DFT results

ReTe₂Cl₁₂ (space group No. 2) by r2SCAN+rVV10 -> net moment 0.00 μB/atom
Sr2Y2O5 (space group C2/m) by DFT-r2SCAN -> net moment 0.00 μB/atom
Ba₂Co₂O₅ (space group No. 4) by r2SCANh -> net moment 0.00 μB/atom
Ca₂SBr₂ (space group No. 166) by DFT-r2SCAN -> net moment 0.00 μB/atom
Ag3SbO3 (space group Cmc21) by r2SCAN+rVV10 -> net moment 0.00 μB/atom
A15 V₃Al by DFT-PBEsol (remark: the magnetic order is undecided) -> net moment 0.15 μB/atom
Au₂RuS₈ (space group No. 2) by optB86b-vdW -> net moment 0.00 μB/atom
Mg3ZrO5 (space group Pmma) by DFT-r2SCAN -> net moment 0.00 μB/atom
SnS3 (space group P-1) by r2SCAN+rVV10 -> net moment 0.00 μB/atom
FeSi₂O₆ (space group No. 15) by r2SCAN+U -> net moment 0.00 μB/atom
Ag₃PtSbTe₄ (space group No. 164) by r2SCAN+rVV10 -> net moment 0.00 μB/atom
GeIr₂O₅ (space group No. 6) by DFT-r2SCAN (remark: the magnetic order is undecided) -> net moment 0.01 μB/atom
VO(PO4) (space group Cc) by DFT-r2SCAN -> net moment 0.00 μB/atom
Nb₂SiO₅ (space group No. 15) by DFT-r2SCAN -> net moment 0.00 μB/atom
LiZrON (space group No. 59) by r2SCAN+rVV10 -> net moment 0.00 μB/atom
Na₄Cu₅O₁₀ (space group No. 12) by DFT-r2SCAN -> net moment 0.05 μB/atom